CuSi2P3 (space group Imm2)
functional: DFT (r2SCAN)
E_compound − E_competing phases: -95 meV/atom
DOS at E_F: 0.05 per eV per atom

SrPb2Sn (space group P3m1)
functional: DFT (r2SCAN)
E_compound − E_competing phases: 22 meV/atom
DOS at E_F: 0.16 per eV per atom